## gas-phase reaction Hf(iBu)(OMe)3 → HfH(OMe)3 + Me2C=CH2
transition-state theory on ωB97M(2)//PBE0-D3(BJ) results
remark: not checked against measurements
log10 of the high-pressure rate constant in s⁻¹ (200 °C): -2.0
log10 of the high-pressure rate constant in s⁻¹ (300 °C): 0.7
log10 of the high-pressure rate constant in s⁻¹ (400 °C): 2.6

## the gas-phase reaction ZnH(SMe) → Zn + MeSH
transition-state theory on PBE0-D3(BJ) results
remark: not checked against measurements
log10 of the high-pressure rate constant in s⁻¹ (200 °C): -13.6
log10 of the high-pressure rate constant in s⁻¹ (300 °C): -8.8
log10 of the high-pressure rate constant in s⁻¹ (400 °C): -5.5

## the gas-phase reaction BH2(NHtBu) → BH2(NH2) + Me2C=CH2
transition-state theory on ωB97M-V//PBE0-D3(BJ) results
remark: not checked against measurements
log10 of the high-pressure rate constant in s⁻¹ (200 °C): -22.5
log10 of the high-pressure rate constant in s⁻¹ (300 °C): -16.0
log10 of the high-pressure rate constant in s⁻¹ (400 °C): -11.4

## gas-phase reaction TaCl4(OEt) → TaHCl4 + MeCHO
transition-state theory on ωB97M-V//PBE0-D3(BJ) results
remark: not checked against measurements; the saddle lies below the separated products
log10 of the high-pressure rate constant in s⁻¹ (200 °C): -6.8
log10 of the high-pressure rate constant in s⁻¹ (300 °C): -3.3
log10 of the high-pressure rate constant in s⁻¹ (400 °C): -0.8

## gas-phase reaction V(NHMe)4 → VH(NHMe)3 + HN=CH2
transition-state theory on CCSD(T)//PBE0-D3(BJ) results
remark: not checked against measurements; the saddle lies below the separated products
log10 of the high-pressure rate constant in s⁻¹ (200 °C): -6.5
log10 of the high-pressure rate constant in s⁻¹ (300 °C): -2.9
log10 of the high-pressure rate constant in s⁻¹ (400 °C): -0.5

## gas-phase reaction SiCl3(NEtMe) → SiCl3(NHMe) + C2H4
transition-state theory on CCSD(T)//PBE0-D3(BJ) results
remark: not checked against measurements
log10 of the high-pressure rate constant in s⁻¹ (200 °C): -20.6
log10 of the high-pressure rate constant in s⁻¹ (300 °C): -14.6
log10 of the high-pressure rate constant in s⁻¹ (400 °C): -10.4

## gas-phase reaction AsH2(NEtMe) → AsH3 + MeN=CHMe
transition-state theory on r2SCAN-D4//ωB97M-V results
remark: not checked against measurements
log10 of the high-pressure rate constant in s⁻¹ (200 °C): -12.3
log10 of the high-pressure rate constant in s⁻¹ (300 °C): -7.8
log10 of the high-pressure rate constant in s⁻¹ (400 °C): -4.6

## gas-phase reaction SnCl3(NEt2) → SnCl3(NHEt) + C2H4
transition-state theory on PBE0-D3(BJ) results
remark: not checked against measurements
log10 of the high-pressure rate constant in s⁻¹ (200 °C): -15.2
log10 of the high-pressure rate constant in s⁻¹ (300 °C): -10.2
log10 of the high-pressure rate constant in s⁻¹ (400 °C): -6.6

## gas-phase reaction InH2(NMe2) → InH3 + MeN=CH2
transition-state theory on ωB97M(2)//PBE0-D3(BJ) results
remark: not checked against measurements
log10 of the high-pressure rate constant in s⁻¹ (200 °C): -2.9
log10 of the high-pressure rate constant in s⁻¹ (300 °C): -0.1
log10 of the high-pressure rate constant in s⁻¹ (400 °C): 2.0

## the gas-phase reaction HfCl3(OiPr) → HfHCl3 + Me2CO
transition-state theory on ωB97M-V results
remark: not checked against measurements; the saddle lies below the separated products
log10 of the high-pressure rate constant in s⁻¹ (200 °C): -9.4
log10 of the high-pressure rate constant in s⁻¹ (300 °C): -4.5
log10 of the high-pressure rate constant in s⁻¹ (400 °C): -2.0

## the gas-phase reaction BiH2(NMe2) → BiH3 + MeN=CH2
transition-state theory on r2SCAN-D4//PBE0-D3(BJ) results
remark: not checked against measurements
log10 of the high-pressure rate constant in s⁻¹ (200 °C): -14.2
log10 of the high-pressure rate constant in s⁻¹ (300 °C): -9.4
log10 of the high-pressure rate constant in s⁻¹ (400 °C): -6.0

## gas-phase reaction W(OiPr)6 → WH(OiPr)5 + Me2CO
transition-state theory on ωB97M(2)//PBE0-D3(BJ) results
remark: not checked against measurements
log10 of the high-pressure rate constant in s⁻¹ (200 °C): -10.4
log10 of the high-pressure rate constant in s⁻¹ (300 °C): -6.1
log10 of the high-pressure rate constant in s⁻¹ (400 °C): -3.1

## gas-phase reaction SiH(NMe2)3 → SiH2(NMe2)2 + MeN=CH2
transition-state theory on PBE0-D3(BJ) results
remark: not checked against measurements
log10 of the high-pressure rate constant in s⁻¹ (200 °C): -20.8
log10 of the high-pressure rate constant in s⁻¹ (300 °C): -14.8
log10 of the high-pressure rate constant in s⁻¹ (400 °C): -10.7

## gas-phase reaction Ag(NMe2) → AgH + MeN=CH2
transition-state theory on ωB97M(2)//PBE0-D3(BJ) results
remark: not checked against measurements
log10 of the high-pressure rate constant in s⁻¹ (200 °C): -2.9
log10 of the high-pressure rate constant in s⁻¹ (300 °C): 0.0
log10 of the high-pressure rate constant in s⁻¹ (400 °C): 2.0

## gas-phase reaction TiCpH(NMe2)2 → TiCp(NMe2) + HNMe2
transition-state theory on CCSD(T)//PBE0-D3(BJ) results
remark: not checked against measurements; the saddle lies below the separated products; the products need a change of spin
log10 of the high-pressure rate constant in s⁻¹ (200 °C): -5.1
log10 of the high-pressure rate constant in s⁻¹ (300 °C): -1.9
log10 of the high-pressure rate constant in s⁻¹ (400 °C): 0.4

## the gas-phase reaction Ti(NEtMe)4 → Ti(NHMe)(NEtMe)3 + C2H4
transition-state theory on r2SCAN-D4//PBE0-D3(BJ) results
remark: not checked against measurements
log10 of the high-pressure rate constant in s⁻¹ (200 °C): -15.8
log10 of the high-pressure rate constant in s⁻¹ (300 °C): -10.7
log10 of the high-pressure rate constant in s⁻¹ (400 °C): -7.2